According to HSE06 ΔSCF on r2SCAN+rVV10 geometries, an O atom (in C3H9O3Si; bonded to C and Si; one of 2 alike) of the adsorbed product of the step O-H* + SiPh(OMe)3 → O-Si(OMe)3* + C6H6 on am-SiO₂ with a surface OH concentration of 4.1 per nm² (θ = 0.69 nm⁻²) (remark: its lab check passed, but had no case like this; one small patch, and a learned potential made the glass; the surface is metastable, as it has a lower form; the product may have lower forms) has an O 1s core-level binding energy (CLBE, from the surface's pre-adsorption vacuum level, aligned to one measured peak) of 538.17 eV and an O 1s chemical shift referenced to the substrate's own O 1s line of 0.00 eV.